Calculated properties

formula & symmetry & method & formation energy from the elements [eV per atom] \\
\hline
GaRuYSb$_3$ & P4mm & r2SCAN+rVV10 & -0.54 \\
BiLa$_3$S$_3$ & R3c & r2SCAN+rVV10 & -2.13 \\
MnCs$_2$F$_5$ & P4/mmm & r2SCAN+U & -3.01 \\
TlAgF4 & C2/c & r²SCAN & -1.72 \\